With DFT-PBE, we obtain for gamma-TiCu (110) (6.6 Å thin film) a γ_surf of 1.83 J/m2.
Calculations on the (010) surface plane of silica (SiO2) (Cc) (4.3 Å thin film) with PBEsol+D3(BJ) (remark: doubtful: it includes the strain energy of another functional's geometry) yield a γ_surf of 0.67 J/m2. In the lab, SiO2 (phase not stated) shows a mean surface energy of 0.287 J/m².
Calculations on InGaN2 (11-20) (P3m1) (10.1 Å thin film) with DFT-PBEsol yield a γ_surf of 1.36 J/m2.
Calculations on C40 tantalum digermanide (0001) (9.0 Å thin film) with rVV10 (remark: doubtful: it includes the strain energy of another functional's geometry) yield a γ_surf of 1.71 J/m2.
Calculations on fcc cobalt (111) (22.1 Å thin film) with DFT-PBE (remark: doubtful: it includes the strain energy of another functional's geometry) yield a γ_surf of 2.11 J/m2. As measured, Co (Fm-3m) has a mean surface energy of 2.282 J/m² (high temperature, near melting point).
With PET-OMAD-S (machine-learned potential), we obtain for Pt4GeSi (010) (C2/m) (6.0 Å thin film) a γ_surf of 1.64 J/m2.
With DFT-PBEsol, we obtain for TaWN2 (010) (Cm) (7.6 Å thin film) a γ_surf of 1.60 J/m2.
With DFT-PBE, we obtain for PdNiGe (100) (P4/nmm) (3.6 Å thin film) (remark: doubtful: it includes the strain energy of another functional's geometry) a γ_surf of 1.51 J/m2.
Calculations on CdAg (11-20) (P-6m2) (10.5 Å thin film) with MACE-MPA-0 (machine-learned potential) yield a γ_surf of 0.66 J/m2.
With DFT-PBEsol, we obtain for the (11-20) surface of CaAl2Si2 (P-3m1) (6.2 Å film) a γ_surf of 1.06 J/m2.
Calculations on the (010) surface of YSc2N3 (C2/m) (4.9 Å film) with DFT-PBE yield a γ_surf of 2.50 J/m2.
Calculations on Ga3AlAs4 (010) (Cm) (7.9 Å thin film) with DFT-PBE (remark: doubtful: it includes the strain energy of another functional's geometry) yield a γ_surf of 0.53 J/m2.
With r2SCAN+rVV10, we obtain for Ge2N2O (110) (Imm2) (11.8 Å thin film) (remark: doubtful: it includes the strain energy of another functional's geometry) a γ_surf of 1.84 J/m2.
With SevenNet-0 (machine-learned potential), we obtain for MnFeCo (11-20) (P3m1) (3.6 Å thin film) a γ_surf of 2.39 J/m2.
Calculations on RuPdZnPb (110) (P4mm) (6.8 Å thin film) with MACE-MPA-0 (machine-learned potential) yield a γ_surf of 0.73 J/m2.
With PET-OMat-S (machine-learned potential), we obtain for fcc calcium (110) (Fm-3m) (13.5 Å thin film) a γ_surf of 0.47 J/m2.